{"compound": "cubic Ce1 I6 Li1 Rb2", "space_group": "Fm-3m", "method": "r2SCAN+U", "calculated least direct gap [eV]": 2.08, "calculated band gap with spin-orbit coupling [eV]": 2.01}
{"compound": "cubic Mg3 O4 Zn1", "space_group": "Pm-3m", "method": "r²SCAN", "distance to the next valence band [eV]": 0.00}